## ferroelectric Pca2_1 Hf₀.₅Zr₀.₅O₂(001) film sandwiched between Mo(110) electrodes under short-circuit conditions, 8 cation planes thick, ordered alloy, bcc Mo strained to fit the film, single domain, polarization counted from cubic fluorite, with Ge in place of all the outermost cations at its top interface, polarized away from the top interface
PBEsol on r²SCAN+rVV10 geometries results
remark: the same calculation in HSE06 missed its lab check; an interface reacted; the film became distorted at an interface
n-type Schottky barrier with polarisation pointing away from the interface: 2.38 eV
electron injection barrier at the electrode to which the polarization points: 1.23 eV
hole Schottky barrier height with polarization pointing away from the interface: 1.69 eV
Φp (P pointing toward the interface): 2.84 eV

## wurtzite Al₀.₆₇Sc₀.₃₃N(0001) capacitor with short-circuited Pt(111) electrodes, 8 cation planes thick, ordered alloy with zigzag chains of the rarer cation, fcc Pt strained to fit the film, single domain, with 1/3 O added for each outermost cation at its top interface, polarized away from the top interface
PBEsol with a finer k-mesh on r²SCAN+rVV10 geometries results
remark: the same calculation in HSE06 missed its lab check; an interface reacted
n-type Schottky barrier with polarisation pointing away from the interface: 1.26 eV
electron injection barrier at the electrode to which the polarization points: 1.89 eV
hole Schottky barrier height with polarization pointing away from the interface: 1.67 eV
Φp (P pointing toward the interface): 1.04 eV

## capacitor at V = 0 (film: wurtzite Al₀.₈₆B₀.₁₄N (0001), both electrodes: NbN (111) with Nb termination), 8 cation layers thick, ordered alloy with zigzag minority-cation chains, rock-salt NbN strained to match the film, single domain
LDA on r²SCAN+rVV10 geometries results
remark: the same calculation in HSE06 missed its lab check; an electrode reconstructed; an interface reacted
n-type Schottky barrier with polarisation pointing away from the interface: 1.76 eV
electron injection barrier at the electrode to which the polarization points: 2.15 eV
hole Schottky barrier height with polarization pointing away from the interface: 2.78 eV
Φp (P pointing toward the interface): 2.38 eV

## a shorted capacitor of wurtzite Al0.67Sc0.33N (0001) between Ti-ended TiN(111) electrodes, 8 cation planes thick, ordered alloy with zigzag chains of the rarer cation, rock-salt TiN strained to fit the film, single domain, with Mg in place of all the outermost cations at its top interface, polarized away from the top interface
HSE06 band edges on the r²SCAN+rVV10 line-up results
remark: this method missed its lab check; the electrode is strained by up to 5.6%
n-type Schottky barrier with polarisation pointing away from the interface: 1.96 eV
electron injection barrier at the electrode to which the polarization points: 2.08 eV
hole Schottky barrier height with polarization pointing away from the interface: 2.28 eV
Φp (P pointing toward the interface): 2.15 eV

## wurtzite AlN(0001) capacitor with short-circuited Pd(001) electrodes, 8 cation layers, fcc palladium pseudomorphic to the film, single ferroelectric domain, abrupt junctions
HSE06 band edges on the r²SCAN+rVV10 line-up results
remark: this method missed its lab check
n-type Schottky barrier with polarisation pointing away from the interface: 3.71 eV
electron injection barrier at the electrode to which the polarization points: 3.25 eV
hole Schottky barrier height with polarization pointing away from the interface: 1.94 eV
Φp (P pointing toward the interface): 2.41 eV

## Pt(001)/P4mm-KNbO₃(001)/Pt(001) junction in short circuit, 16 cation planes, NbO₂/KO terminated (bottom/top), fcc Pt electrodes strained to the film, abrupt monodomain model, P pointing toward the top interface
RPBE on r²SCAN+rVV10 geometries results
remark: the same calculation in HSE06 missed its lab check; a band edge is near the Fermi level in r2SCAN+rVV10, so carriers may spill into the film
n-type Schottky barrier with polarisation pointing away from the interface: -0.02 eV
electron injection barrier at the electrode to which the polarization points: -0.05 eV
hole Schottky barrier height with polarization pointing away from the interface: 1.67 eV
Φp (P pointing toward the interface): 1.70 eV

## short-circuited TaN(111)/Pca2_1-Hf₀.₅Zr₀.₅O₂(001)/TaN(111) heterostructure with each electrode terminated by its Ta plane, 8 cation planes thick, ordered alloy, rock-salt TaN strained to fit the film, abrupt single-domain model, polarization counted from cubic fluorite, with 1 O added for each outermost cation at its top interface, polarized away from the top interface
RPBE on r²SCAN+rVV10 geometries results
remark: the same calculation in HSE06 missed its lab check
n-type Schottky barrier with polarisation pointing away from the interface: 0.74 eV
electron injection barrier at the electrode to which the polarization points: 1.62 eV
hole Schottky barrier height with polarization pointing away from the interface: 3.44 eV
Φp (P pointing toward the interface): 2.56 eV

## short-circuited TiN(111)/Pca2_1-ZrO₂(001)/TiN(111) heterostructure with each electrode terminated by its Ti plane, 8 cation planes thick, rock-salt TiN strained to fit the film, abrupt single-domain model, polarization counted from cubic fluorite, with 1 O removed for each outermost cation at its top interface, polarized away from the top interface
PBEsol on r²SCAN+rVV10 geometries results
remark: the same calculation in HSE06 missed its lab check; a band edge is near the Fermi level in r2SCAN+rVV10, so carriers may spill into the film; electrons in the film probably pin an interface's barrier
n-type Schottky barrier with polarisation pointing away from the interface: 0.93 eV
electron injection barrier at the electrode to which the polarization points: 0.27 eV
hole Schottky barrier height with polarization pointing away from the interface: 2.94 eV
Φp (P pointing toward the interface): 3.61 eV

## a shorted capacitor of tetragonal (P4mm) BaTiO3 (001) on SrO-ended SrRuO3(001) and under Pt(001), 17 cation planes thick, ending in TiO2, cubic perovskite SrRuO3 and fcc Pt strained to fit the film, abrupt single-domain model, polarized away from the top interface
spin-polarized r²SCAN+rVV10 on geometries relaxed without spin results
remark: the same calculation in HSE06 missed its lab check; sensitive to spin; a band edge is near the Fermi level in r2SCAN+rVV10, so carriers may spill into the film
n-type Schottky barrier with polarisation pointing away from the interface: 0.38 eV
electron injection barrier at the electrode to which the polarization points: 0.12 eV
hole Schottky barrier height with polarization pointing away from the interface: 1.84 eV
Φp (P pointing toward the interface): 2.10 eV

## a shorted capacitor of polar (Pca21) Hf0.5Zr0.5O2 (111) between Pt(111) electrodes, 6 cation planes thick, ordered alloy, fcc Pt strained to fit the film, abrupt single-domain model, polarization counted from cubic fluorite, with 1 O removed for each outermost cation at its top interface, polarized toward the top interface
PBEsol with a finer k-mesh on r²SCAN+rVV10 geometries results
remark: the same calculation in HSE06 missed its lab check; an electrode reconstructed; the film became polar in the plane at an interface
n-type Schottky barrier with polarisation pointing away from the interface: 1.91 eV
electron injection barrier at the electrode to which the polarization points: 1.03 eV
hole Schottky barrier height with polarization pointing away from the interface: 2.07 eV
Φp (P pointing toward the interface): 2.95 eV

## a shorted capacitor of polar (Pca21) Hf0.5Zr0.5O2 (111) between Ir(111) electrodes, 6 cation planes thick, ordered alloy, fcc Ir strained to fit the film, abrupt single-domain model, polarization counted from cubic fluorite, with 1 O removed for each outermost cation at its top interface, polarized toward the top interface
LDA on r²SCAN+rVV10 geometries results
remark: the same calculation in HSE06 missed its lab check
n-type Schottky barrier with polarisation pointing away from the interface: 1.65 eV
electron injection barrier at the electrode to which the polarization points: 1.09 eV
hole Schottky barrier height with polarization pointing away from the interface: 2.28 eV
Φp (P pointing toward the interface): 2.83 eV

## a shorted capacitor of polar (Pca21) ZrO2 (001) between W(110) electrodes, 8 cation planes thick, bcc W strained to fit the film, abrupt single-domain model, polarization counted from cubic fluorite, with 1 O removed for each outermost cation at its top interface, polarized toward the top interface
TASK on r²SCAN+rVV10 geometries results
remark: the same calculation in HSE06 missed its lab check
n-type Schottky barrier with polarisation pointing away from the interface: 1.65 eV
electron injection barrier at the electrode to which the polarization points: 0.59 eV
hole Schottky barrier height with polarization pointing away from the interface: 3.48 eV
Φp (P pointing toward the interface): 4.54 eV

## a shorted capacitor of polar (Pca21) HfO2 (001) between W(110) electrodes, 8 cation planes thick, bcc W strained to fit the film, abrupt single-domain model, polarization counted from cubic fluorite, with 1 O removed for each outermost cation at its top interface, polarized toward the top interface
PBEsol on r²SCAN+rVV10 geometries results
remark: the same calculation in HSE06 missed its lab check
n-type Schottky barrier with polarisation pointing away from the interface: 1.39 eV
electron injection barrier at the electrode to which the polarization points: 0.59 eV
hole Schottky barrier height with polarization pointing away from the interface: 2.95 eV
Φp (P pointing toward the interface): 3.74 eV

## ferroelectric orthorhombic (Pca2_1) Hf₀.₅Zr₀.₅O₂(001) sandwiched between RuAl(110) electrodes under short-circuit conditions, film 8 cation planes thick, ordered alloy, RuAl (CsCl type) coherently strained to the film, abrupt single-domain model, polarization relative to cubic fluorite, top interface with 1/2 O added per outermost cation, polarized toward the top interface
LDA on r²SCAN+rVV10 geometries results
remark: the same calculation in HSE06 missed its lab check
n-type Schottky barrier with polarisation pointing away from the interface: 1.31 eV
electron injection barrier at the electrode to which the polarization points: 1.38 eV
hole Schottky barrier height with polarization pointing away from the interface: 2.68 eV
Φp (P pointing toward the interface): 2.61 eV

## a shorted capacitor of tetragonal (P4mm) BaTiO3 (001) on SrO-ended SrRuO3(001) and under SrO-ended SrMoO3(001), 17 cation planes thick, ending in TiO2, cubic perovskite SrRuO3 and cubic perovskite SrMoO3 strained to fit the film, abrupt single-domain model, polarized away from the top interface, reached by spontaneous reversal from the opposite polarity
r²SCAN+rVV10 results
remark: the same calculation in HSE06 missed its lab check; sensitive to the k-mesh; sensitive to spin; a band edge is near the Fermi level in r2SCAN+rVV10, so carriers may spill into the film
n-type Schottky barrier with polarisation pointing away from the interface: 0.37 eV
electron injection barrier at the electrode to which the polarization points: 0.19 eV
hole Schottky barrier height with polarization pointing away from the interface: 1.85 eV
Φp (P pointing toward the interface): 2.04 eV

## a shorted capacitor of wurtzite Al0.67Sc0.33N (0001) between Mo(110) electrodes, 8 cation planes thick, ordered alloy with zigzag chains of the rarer cation, bcc Mo strained to fit the film, abrupt single-domain model, with Sc in place of all the outermost cations at its top interface, polarized away from the top interface
LDA on r²SCAN+rVV10 geometries results
remark: the same calculation in HSE06 missed its lab check; carriers spilled into the film in r2SCAN+rVV10, so barriers and fields reflect a pinned band edge, not the interface
n-type Schottky barrier with polarisation pointing away from the interface: -0.46 eV
electron injection barrier at the electrode to which the polarization points: 1.29 eV
hole Schottky barrier height with polarization pointing away from the interface: 3.40 eV
Φp (P pointing toward the interface): 1.65 eV

## a shorted capacitor of wurtzite Al0.67Sc0.33N (0001) between Ru(0001) electrodes, 8 cation planes thick, ordered alloy with zigzag chains of the rarer cation, hcp Ru strained to fit the film, abrupt single-domain model, with 1/3 N added for each outermost cation at its top interface, polarized toward the top interface
PBEsol with a finer k-mesh on r²SCAN+rVV10 geometries results
remark: the same calculation in HSE06 missed its lab check
n-type Schottky barrier with polarisation pointing away from the interface: 1.13 eV
electron injection barrier at the electrode to which the polarization points: 1.60 eV
hole Schottky barrier height with polarization pointing away from the interface: 1.71 eV
Φp (P pointing toward the interface): 1.24 eV

## a shorted capacitor of polar (Pca21) ZrO2 (001) between IrAl(110) electrodes, 8 cation planes thick, CsCl-type IrAl strained to fit the film, abrupt single-domain model, polarization counted from cubic fluorite
PBEsol with a finer k-mesh on r²SCAN+rVV10 geometries results
remark: the same calculation in HSE06 missed its lab check
electron injection barrier at the electrode to which the polarization points: 1.87 eV

## PbZr₀.₅Ti₀.₅O₃(001) thin-film capacitor (polar tetragonal P4mm phase) with Ir-terminated IrAl(001) electrodes at zero bias (short circuit), 17 cation planes thick, ending in PbO, ordered alloy, CsCl-type IrAl strained to fit the film, abrupt single-domain model
TASK on r²SCAN+rVV10 geometries results
remark: the same calculation in HSE06 missed its lab check; the electrode is strained by up to 5.7%
n-type Schottky barrier with polarisation pointing away from the interface: 1.35 eV
electron injection barrier at the electrode to which the polarization points: 1.52 eV
hole Schottky barrier height with polarization pointing away from the interface: 2.06 eV
Φp (P pointing toward the interface): 1.88 eV

## shorted MIM structure with VN(001) plates and a (001)-oriented P4mm KNbO₃ insulator, 16 cation planes thick, ending in NbO2 below and KO above, rock-salt VN strained to fit the film, started as one domain, polarized away from the top interface
PBEsol on r²SCAN+rVV10 geometries results
remark: the same calculation in HSE06 missed its lab check; sensitive to the k-mesh; carriers spilled into the film in r2SCAN+rVV10, so barriers and fields reflect a pinned band edge, not the interface
n-type Schottky barrier with polarisation pointing away from the interface: -0.52 eV
electron injection barrier at the electrode to which the polarization points: -0.31 eV
hole Schottky barrier height with polarization pointing away from the interface: 2.07 eV
Φp (P pointing toward the interface): 1.86 eV

## Ni(001)/P4mm-PbZr₀.₅Ti₀.₅O₃(001)/Ni(001) junction in short circuit, 16 cation planes thick, ending in (Zr,Ti)O2 below and PbO above, ordered alloy, fcc Ni strained to fit the film, single domain, polarized away from the top interface
RPBE on r²SCAN+rVV10 geometries results
remark: the same calculation in HSE06 missed its lab check; an interface reacted; carriers spilled into the film in r2SCAN+rVV10, so barriers and fields reflect a pinned band edge, not the interface
n-type Schottky barrier with polarisation pointing away from the interface: 0.99 eV
electron injection barrier at the electrode to which the polarization points: -0.23 eV
hole Schottky barrier height with polarization pointing away from the interface: 1.51 eV
Φp (P pointing toward the interface): 2.73 eV

## short-circuited TiN(111)/Pca2_1-Hf₀.₅Zr₀.₅O₂(001)/TiN(111) heterostructure with each electrode terminated by its Ti plane, 8 cation planes thick, ordered alloy, rock-salt TiN strained to fit the film, abrupt single-domain model, polarization counted from cubic fluorite, with Nb in place of all the outermost cations and 1/2 O added for each outermost cation at its top interface, polarized away from the top interface
PBEsol with a finer k-mesh on r²SCAN+rVV10 geometries results
remark: the same calculation in HSE06 missed its lab check; the film became distorted at an interface
n-type Schottky barrier with polarisation pointing away from the interface: 1.43 eV
electron injection barrier at the electrode to which the polarization points: 0.25 eV
hole Schottky barrier height with polarization pointing away from the interface: 2.58 eV
Φp (P pointing toward the interface): 3.75 eV

## WZ Al₀.₆₇Sc₀.₃₃N(0001) between (0001)-oriented cobalt plates with no voltage across them, monodomain film with 8 cation planes and abrupt contacts, chemically ordered with the minority cation in zigzag chains, lattice mismatch taken up by straining the hcp Co
r²SCAN+rVV10 results
remark: the same calculation in HSE06 missed its lab check; an electrode reconstructed
n-type Schottky barrier with polarisation pointing away from the interface: 1.44 eV
electron injection barrier at the electrode to which the polarization points: 1.56 eV
hole Schottky barrier height with polarization pointing away from the interface: 1.87 eV
Φp (P pointing toward the interface): 1.75 eV

## wurtzite AlN(0001) capacitor with short-circuited Pt(111) electrodes, 8 cation planes thick, fcc Pt strained to fit the film, abrupt single-domain model, with 1/3 H added for each outermost cation at its top interface, polarized toward the top interface
TASK on r²SCAN+rVV10 geometries results
remark: the same calculation in HSE06 missed its lab check; an electrode reconstructed
n-type Schottky barrier with polarisation pointing away from the interface: 4.40 eV
electron injection barrier at the electrode to which the polarization points: 4.29 eV
hole Schottky barrier height with polarization pointing away from the interface: 1.60 eV
Φp (P pointing toward the interface): 1.71 eV